First-principles data

| crystal | symmetry | case | method | remark | result |
|---|---|---|---|---|---|
| Pd2GeSi | P4mm | - | PET-MAD-S 1.6 (machine-learned potential) | - | Voigt–Reuss–Hill shear modulus 44.87 GPa; VRH Young's modulus 120.4 GPa; C11 146.0 GPa; C12 115.0 GPa; C13 91.70 GPa; C33 272.7 GPa |
| MgCd2S3 | Cmc21 | (100) surface plane, 12.2 Å thick film | r²SCAN | - | ionization potential (IP) 6.62 eV |
| Au2AsPO8 | P-4 | - | vdW-DF3-opt2 | - | compression modulus 60 GPa |
| In5Al | Cmmm | neutral H_i, 36-site supercell, μ_In at the In-rich limit | r²SCAN | doubtful: the cells may differ in a second way, such as a distortion that only some of them made, so their differences needn't come from the stated change | defect formation enthalpy ΔH_f 0.17 eV |
| ScTaS4 | P2/m | sheet, 2 layers | LDA | - | ionization potential (IP) 6.24 eV |
| Cr2CoB2 | P4/mbm | (101) surface plane, 5.2 Å thick film | GGA-PBEsol | doubtful | total magnetic moment per atom 0.18 Bohr magnetons per atom |
| ordered Ga0.5Al0.5N | Pca21 | (100) surface plane, 10.9 Å thick film | GGA-PBEsol | - | surface energy γ 2.05 J m⁻² |
| LaScZn2 | P4/mmm | (110) surface plane, 7.3 Å thick film | GGA-PBEsol | - | surface energy γ 1.08 J m⁻² |
| ZnN2F2 | C2/m | C_N, site fraction 1/14 | MS-B86bl | doubtful: it includes the strain energy of another functional's geometry | energy of substitution 4.26 eV |
| HfTaSi | P4/nmm | (100) surface plane, 9.5 Å thick film | LDA | - | E_vac − E_F 3.98 eV |
| Cd2HgS2Te | Imm2 | neutral V_Cd, 30 atoms per supercell | r²SCAN | - | mean radial shift ⟨Δr⟩ of the defect's first neighbours (negative if inward) -0.136 Å; largest displacement magnitude among host-lattice atoms 0.379 Å |
| V2MoRu3 | P4/mmm | (110) surface plane, 8.2 Å thick film | r²SCAN | - | density of states within about 0.2 eV of the Fermi energy 0.912 states/eV per atom |